Relaxed structures from a DFT study of the gas-phase reaction Ru(cymene) + Si(OH)(NH2)3 → RuH(OSi(NH2)3)(cymene); second reactant: a molecular model of a silanol on nitride, surface modeled: silicon nitride, cymene: p-cymene

They can include metastable forms and fragments. Learned potentials proposed many of the starting structures.

A free molecule (10 C, 21 H, 3 N, 1 O, 1 Ru and 1 Si atoms, singlet), relaxed in ωB97X-D3(BJ):
37
pbc="F F F"
Ru -0.402 -0.424 -0.272
C -1.924 -0.586 -3.201
H -2.842 -1.051 -2.816
H -1.255 -1.386 -3.553
H -2.192 0.037 -4.071
C -1.256 0.244 -2.136
C 0.148 0.562 -2.237
H 0.729 0.166 -3.074
C 0.792 1.248 -1.209
H 1.877 1.365 -1.23
C 0.07 1.661 -0.029
C 0.842 2.274 1.124
H 1.846 1.822 1.081
C 0.973 3.789 0.92
H -0.018 4.273 0.953
H 1.43 4.029 -0.054
H 1.597 4.238 1.71
C 0.256 1.926 2.493
H 0.156 0.835 2.592
H 0.923 2.292 3.289
H -0.728 2.397 2.651
C -1.334 1.489 0
H -1.901 1.793 0.88
C -1.998 0.773 -1.049
H -3.065 0.559 -0.97
H -1.377 -1.063 0.821
N -0.066 -2.493 -0.734
H 0.474 -2.637 -1.577
H -0.883 -3.088 -0.768
Si 0.891 -2.582 0.805
N -0.135 -3.491 1.851
H -1.029 -3.076 2.076
H 0.288 -3.864 2.688
N 2.33 -3.493 0.639
H 2.394 -4.481 0.814
H 3.224 -3.033 0.603
O 1.166 -1.027 0.99

A free molecule (10 C, 21 H, 3 N, 1 O, 1 Ru and 1 Si atoms, singlet), relaxed in ωB97X-D3(BJ):
37
pbc="F F F"
Ru 0.761 0.132 -0.46
C 3.1 2.508 -0.249
H 3.216 3.566 0.041
H 3.799 1.911 0.355
H 3.388 2.407 -1.305
C 1.683 2.048 -0.036
C 1.272 1.416 1.168
H 2.027 1.211 1.932
C -0.094 1.044 1.424
H -0.349 0.56 2.366
C -1.041 1.148 0.396
C -2.445 0.586 0.499
H -2.663 0.165 -0.496
C -2.568 -0.558 1.505
H -3.572 -1.005 1.445
H -2.426 -0.212 2.542
H -1.828 -1.342 1.281
C -3.442 1.716 0.792
H -3.247 2.161 1.782
H -3.372 2.519 0.042
H -4.475 1.334 0.788
C -0.632 1.728 -0.859
H -1.337 1.748 -1.691
C 0.687 2.194 -1.056
H 0.975 2.582 -2.035
H 1.687 -0.161 -1.736
N 1.74 -3.089 -2.123
H 1.409 -3.807 -2.752
H 2.199 -2.359 -2.651
Si 0.642 -2.569 -0.9
N 1.708 -1.655 0.247
H 2.701 -1.739 0.073
H 1.536 -1.839 1.228
N -0.014 -3.986 -0.2
H 0.421 -4.892 -0.256
H -0.991 -4.028 0.036
O -0.454 -1.441 -1.136
